AcAt₃ (space group P6₃/m), (0001) slab, 12.3 Å thin film / r2SCAN+SOC (remark: doubtful: it includes the strain energy of another functional's geometry) / surface formation energy: 0.2 J/m^2
intermetallic TiIn₂ (space group Cmmm), (1 0 0) slab, 6.3 Å thin film / SevenNet-0 (machine-learned potential) / surface formation energy: 0.8 J/m^2
intermetallic Ir₂CoNi (space group I4̄m2), (1 0 0) slab, 7.2 Å thin film / HSEsol (remark: doubtful: it includes the strain energy of another functional's geometry) / surface formation energy: 1.4 J/m^2
calcium zinc nitride Ca₂ZnN₂ (space group I4/mmm), (1 0 0) slab, 5.3 Å thin film / PBEsol / surface formation energy: 1.5 J/m^2
Li3Ba2NbN4 (space group C2/c), (001) surface, 4.8 Å film / optB88-vdW (remark: doubtful: it includes the strain energy of another functional's geometry) / surface formation energy: 0.9 J/m^2
α-V₂O₅, (1 0 0) slab, 3.5 Å thin film / PET-OMAD-S (machine-learned potential) / surface formation energy: 0.4 J/m^2
intermetallic SrLa₄Ag₅ (space group P4/mmm), (1 1 0) slab, 5.3 Å thin film / HSE06 (remark: doubtful: it includes the strain energy of another functional's geometry) / surface formation energy: 0.7 J/m^2
HgZn2O3 (space group Fdd2), (010) surface, 15.3 Å film / PET-OMat-S (machine-learned potential) / surface formation energy: 0.5 J/m^2